Simulation summary

* hydroxylated α-Al2O3(0001), with 15.3 bridging OH per nm², band of the rock of CH3 bonded to Si (mixed with the antisymmetric Si-C stretch of CH3 bonded to Si; Al-O stretch of OH bonded to two Al; the 3rd highest in wavenumber of 3 such; 2 modes per cell) at the reacting site after the step O-H* + SiMe3(NMe2) → O-SiMe3* + HNMe2, 1.4 nm² cell: PBEsol (remark: such values missed their lab check in r2SCAN+rVV10; the product may have lower forms) intensity-weighted mean harmonic frequency 638 cm-1
* wurtzite AlN, nearest-neighbor Zn_Al–Be_Al pair, lowest formation energy configuration for each q: r2SCAN (remark: the pair may not be bound; not checked against measurements) relaxation volume in charge state -2 with the Fermi level at the valence band maximum 0.4 Å3, relaxation volume in charge state -2 with the Fermi level at the conduction band minimum -13.1 Å3, change in formation energy per unit tensile biaxial strain in the (001) plane for charge state -2 with the Fermi level at the valence band maximum -207 meV/%, strain derivative of the defect formation energy for uniaxial stress along [100] (tensile strain positive), charge state -2, E_F at the VBM, minimum over defect orientations -76 meV/%, max. dE_f/dε over orientations (uniaxial stress ∥ [100], tensile ε > 0, q = -2, E_F = E_VBM) -73 meV/%
* Ir(hfac)(CO)₂/N₂H₄ thermal ALD process for Ir on Ir(111), doses: 10 Pa for 2 s then 100 Pa for 10 s, with 5 s purges, hfac: hexafluoroacetylacetonate: a mean-field microkinetic model on optB88-vdW//rev-vdW-DF2 (worse than guessing on published processes) (remark: this model missed its lab check; the model has no sink for the precursor's carbon, so any that stays limits growth; no growth of Ir, with solid C favoured; that may be false, as this functional puts deposition too far uphill) net Ir GPC at 100 °C 0.00 atoms/nm²
* reaction ScCp2Cl* → ScCpCl* + (Cp)* on Al/Sc-terminated Al3Sc(111) precovered with 10.3 Sc per nm², 2.03 nm² of surface per periodic cell: r²SCAN+rVV10//rev-vdW-DF2 (remark: the same calculation in rev-vdW-DF2 missed its lab check on clean surfaces' barriers; the program warned about an electronic state; an adsorbed state may be short-lived; it may split as it lands; may include the slab's own magnetism; DFT didn't follow the whole path) barrier height from the adsorbed reactant to the transition state 0.45 eV
* gaseous Mn2(C7H12N3)2(C5H5)2 (C7H12N3 has SMILES C1CN=C2[N-]CCCN2C1), corresponding to the crystal of space group P-1 with a primitive cell of 1 formula unit: rev-vdW-DF2 (remark: the crystal's bond lengths may be wrong, to judge by measurements) net dipole moment 0.00 D, lowest harmonic frequency 17 cm-1, average length of the Mn–N bonds 2.176 Å, average length of the Mn–C bonds 2.453 Å, mean Mn···Mn distance of bridged pairs 2.814 Å
* Si/W(100) (single adatom): r²SCAN+rVV10 (remark: the slab's magnetism may be an artefact) shortest distance to an W atom at the most stable adsorption site 2.53 Å, z_ad − z_top(clean) at the lowest-energy site 1.17 Å, atoms-in-molecules (AIM) charge at the lowest-energy site -0.64 e, abs(μ_spin) on the adatom (Hirshfeld, lowest site) 0.00 μ_B
* H₃O⁺-mediated hydrolytic rupture of the Ge–N bond of the oxidized germanium nitride surface model GeF₃-NHGe(OH)₃ in aqueous acid, extra explicit waters: 3, etchant: 1 M, mechanism: associative: ωB97M-V/C-PCM//B3LYP-D4 (remark: this method missed its lab check; the change with temperature is unreliable; probably too high, as the hydronium must stay beside the bond) base-10 logarithm of the per-bond Eyring rate in s⁻¹ at 80 °C and an etchant concentration of 1 mol L⁻¹ 2.8, base-10 logarithm of the per-bond Eyring rate in s⁻¹ at 160 °C and an etchant concentration of 1 mol L⁻¹ 2.4
* hydroxylated rutile SnO2(110), with 4.7 terminal OH and 4.7 bridging OH per nm², etch step *Sn + *OH + HCl(g) + H2O(g) → *Sn-Cl + H2O(g) + H2O(g) (HCl turning OH into H2O, with H2O as the proton's relay), 1.29 nm² cell: HSE06-D3(BJ)//r²SCAN+rVV10 (remark: not checked against measurements; a barrierless path may exist; may be too low, as electrons may enter the slab's coarsely sampled conduction band; sensitive to the slab's thickness) barrier height referenced to an intermediate 0.62 eV
* rhombohedral LaAlO3 [R-3c], N on O's site, net spin 0 μB at charge +3 and 1 μB at charge +2, in a metastable form at charge +3: HSE06 (remark: a lower electronic state was found; one charge is never the lowest (negative U); one vibration describes it poorly; such values missed their lab check) Huang-Rhys parameter for charge state +3, from the relaxed geometry of charge state +2 27, accepting-mode phonon energy ħΩ for charge state +3, along the +3/+2 configuration coordinate 48 meV, accepting-mode phonon energy ħΩ for charge state +2, along the +3/+2 configuration coordinate 32 meV
* Ge [Fd-3m], N on Ge's site at the perfect screw dislocation, Burgers vector 1/2⟨110⟩, line along ⟨110⟩, core structure: glide set, reconstructed with a double period, one defect per 16.1 Å of line: r2SCAN distance between N and its closest neighboring atom at the core, charge -1 1.90 Å, net atomic charge of N at the dislocation core from Löwdin population analysis, charge state -1 -0.76 e, separation between the most favourable binding site and the centre of the dislocation core in charge state -1 1.2 Å, excess Voronoi volume of its most stable site in the clean dislocation core, for charge state -1 5.3 %
* 4H-SiC [P6₃mc], Ta_Si center, 4H polytype, charge -1, spin 1, on the quasi-cubic site of Si, about C3v symmetry, nucleus: C with 3 Si at 1.83 to 1.84 Å and 1 Ta at 2.07 Å, 2.07 Å from the atom with the most spin, mean of 3 alike: HSE06 Voronoi atomic spin population ρ 0.063 electrons, net s-electron spin within the atom's projector augmented-wave sphere -0.002 electrons, N_p↑ − N_p↓ in the atom's PAW sphere -0.004 electrons
* Nb₄N₃ [I4/mmm], Mo diffusion via vacancies, at a Nb lattice site with a paired Nb vacancy, rich limits bounded by the pure elements or by spontaneously forming vacancies, no competing compounds included: RPBE on r²SCAN geometries (remark: the same calculation in r2SCAN missed its lab check; diffusion in real samples may be far faster) activation energy of diffusion with equilibrium vacancies, Nb-rich 4.76 eV, activation energy of diffusion with equilibrium vacancies, N-rich 3.39 eV
* Ta self-diffusion along the Σ3 (112)[1-10] symmetric tilt grain boundary in bcc Ta: r2SCAN (remark: this method missed its lab check) Ta vacancy migration energy along [1-10] 0.75 eV, Ta vacancy migration energy along [11-1] 0.42 eV, energy barrier for migration of tantalum self-interstitials parallel to [1-10] 1.30 eV, energy barrier for migration of tantalum self-interstitials parallel to [11-1] 0.00 eV
* reaction 1/2 [Cu(Me-amd)]2(g) + HCOOH(g) → Cu(s) + HMe-amd(g) + CO2(g) + 1/2 H2(g), HMe-amd: N,N'-dimethylacetamidine, Me-amd: N,N'-dimethylacetamidinate: ωB97M-V with measured sublimation enthalpies (remark: this method missed its lab check) enthalpy of reaction at 298 K -0.73 eV
* Sr₅Ti₄O₁₃:La,Sc (RP structure, 1 La_Sr and 1 Sc_Ti per 2 f.u.), lowest-energy configuration found, zero stress, SG P1, ideal RP-cell axes a ≤ b: r²SCAN+rVV10 (remark: not checked against measurements; includes local shifts around the defects) mean polar displacement Δ_Ti along a 0.008 Å, mean polar off-centring of titanium along the b axis 0.014 Å, mean Ti polar displacement ⟨u_c⟩ 0.014 Å
* perovskite CaTiO₃ with 1 In substituting for Ti and 1 H interstitial per 8 formula units, zero-stress geometry in P1, lowest-energy atomic arrangement found, axes chosen so that a_pc ≤ b_pc ≤ c_pc: PBEsol on r²SCAN+rVV10 geometries (remark: not checked against measurements) average BEC of In along a 3.93 e, average Born effective charge of In along the b axis 4.01 e, average Born effective charge of In along the c axis 4.05 e, average BEC of O along a -2.85 e, average Born effective charge of O along the b axis -2.79 e, average Born effective charge of O along the c axis -2.75 e